Simulation summary

We ran r²SCAN on a Pd-for-Ta substitution (Pd_Ta) in trigonal Ta2C (space group P-3m1) (remark: not checked against measurements) and found that its solution energy (against bulk Pd and bulk Ta) is 2.74 eV.
When one Br atom captured by the Rh monovacancy in orthorhombic RhSi (space group Pnma) (Br next to 6 Si and 1 Rh, including the vacancy's formation, Br taken from HBr with release of H2, removed Rh referred to the pure element) is calculated with PBEsol on rescaled r²SCAN geometries (remark: not checked against measurements), the solution energy (without zero-point energy) is 5.33 eV and the solution energy (with zero-point energy from r2SCAN) is 5.33 eV.
When an extra La atom in amorphous HfO2 (charge +3, Fermi level at mid-gap, mean over cells' lowest sites) is calculated with r²SCAN (remark: not checked against measurements; a learned potential made the glass), the solution energy (against bulk La) is -4.37 eV and the solution energy (against a free La atom) is -8.30 eV.
We ran PBEsol on rescaled r²SCAN geometries on interstitial Br (Br_i) in hexagonal VSi2 (space group P6222) (most stable site, Br takes a site of Si and pushes that atom out, Br next to 5 V and 9 Si, host Si displaced off the lattice sites, Br taken from HBr with release of H2) (remark: not checked against measurements; the lowest interstitial has a host atom off its site, which may take a high barrier to reach; in the undisturbed crystal it would dissolve less, bind to vacancies much more strongly and perhaps move faster) and found that its solution energy (without zero-point energy) is 8.05 eV and its solution energy (with zero-point energy from r2SCAN) is 8.06 eV.
When a Na-for-Zr substitution (Na_Zr) in orthorhombic ZrSi2 (space group Cmcm) (rich limits set by the pure elements or spontaneous vacancies, ignoring other compounds) is calculated with RPBE on r²SCAN geometries (remark: not checked against measurements), the solution energy (Zr-rich, Na from bulk Na) is 3.13 eV and the solution energy (Si-rich, Na from bulk Na) is 1.47 eV.
We ran PBEsol on rescaled r²SCAN geometries on interstitial F in TiTaN2 (space group I41/amd) (most stable site, F taken from F2 gas) (remark: not checked against measurements; the real crystal is probably full of vacancies, unlike this ideal one) and found that its solution energy (without zero-point energy) is 2.14 eV and its solution energy (with zero-point energy from r2SCAN) is 2.19 eV.
We ran RPBE on r²SCAN geometries on Os on Ta's site in Ta4N5 (space group I4/m) (rich limits set by the pure elements or spontaneous vacancies, ignoring other compounds) (remark: not checked against measurements) and found that its solution energy (Ta-rich, Os from bulk Os) is 4.52 eV and its solution energy (N-rich, Os from bulk Os) is 2.76 eV.
When titanium interstitial in amorphous Si3N4 (charge +3, Fermi level at mid-gap, mean over cells' lowest sites) is calculated with r²SCAN (remark: not checked against measurements; a learned potential made the glass; the guest binds to a flaw of the glass in some cells), the solution energy (against bulk Ti) is 1.06 eV and the solution energy (against a free Ti atom) is -3.58 eV.